The (100) surface of Ti2Co6B in Fm-3m (ending in Co4B over Co) was studied in DFT-r2SCAN, where its work function φ equals 5.0 eV.

The (011) surface of MgZr3PdPt2In2 in Amm2 (ending in half a plane of In over ZrPdIn) was studied in DFT-r2SCAN, where its work function φ equals 4.2 eV.

The (100) surface of MgPtAl in Pnma (ending in Mg over Al) was studied in DFT-r2SCAN, where its work function φ equals 3.6 eV.

Within DFT-r2SCAN, Ti$_2$Co$_2$Ir$_2$GaAl(001) in P-4m2, no. 115 (TiGa-terminated, with CoIr beneath) is found to have a work function φ of 3.9 eV.